r2SCAN+SOC run on Hf4NbMoC6 (C2/m) finished: energy of formation = -0.89 eV/atom
r2SCAN+D3(BJ)-ATM run on KBiSe₂ (R3m, #160) (remark: doubtful: it includes the strain energy of another functional's geometry) finished: energy of formation = -0.92 eV/atom